{"compound": "KCrSbO6", "space_group": "No. 11", "method": "HSE", "computed electronic band gap [eV]": 3.84}
{"compound": "Rb2Pb2Si4O11", "space_group": "No. 5", "method": "r²SCAN", "static dielectric constant": 6.8}
{"compound": "PaO(IO4)", "space_group": "No. 33", "method": "r²SCAN", "volumetric mass density [g/cc]": 7.56, "formation energy ΔEcp relative to the most competing phases [meV per atom]": -8, "crystal binding energy relative to isolated atoms [eV/atom]": 5.16}
{"compound": "Mo6Be2C7", "space_group": "R3m", "method": "r²SCAN", "computed electronic band gap [eV]": 0.00}
{"compound": "CaIn2O4", "space_group": "No. 8", "method": "HSE", "E_f [eV/atom]": -1.94}
{"compound": "Pb2HgBr6", "space_group": "P-31m", "method": "optB86b-vdW", "average volume per atom [Å³ per atom]": 33.6}
{"compound": "RbAu", "space_group": "P212121", "method": "r²SCAN", "volumetric mass density [g/cc]": 6.84, "formation energy ΔEcp relative to the most competing phases [meV per atom]": 18, "crystal binding energy relative to isolated atoms [eV/atom]": 2.40, "measured": "RbAu (CsCl type, Pm-3m): density = 6.78 g/cm³"}
{"compound": "SmSiBO5", "space_group": "No. 144", "method": "r²SCAN", "remark": "4f moments left out", "magnetization M [Bohr magnetons per atom]": 0.00}
{"compound": "HfSBr2", "space_group": "No. 71", "method": "r2SCAN+rVV10", "volumetric mass density [g/cc]": 5.54, "formation energy ΔEcp relative to the most competing phases [meV per atom]": 196, "crystal binding energy relative to isolated atoms [eV/atom]": 4.64}
{"compound": "PaZn2Al2", "space_group": "I4/mmm", "method": "r²SCAN", "volumetric mass density [g/cc]": 7.60, "crystal binding energy relative to isolated atoms [eV/atom]": 3.55, "Fermi-level density of states [per eV per atom]": 0.497}
{"compound": "NaHgVO4", "space_group": "No. 63", "method": "r2SCAN+rVV10", "volumetric mass density [g/cc]": 5.82, "crystal binding energy relative to isolated atoms [eV/atom]": 4.52}
{"compound": "AlGeS3", "space_group": "No. 148", "method": "HSE", "computed smallest direct band-gap energy Eg,dir [eV]": 3.10}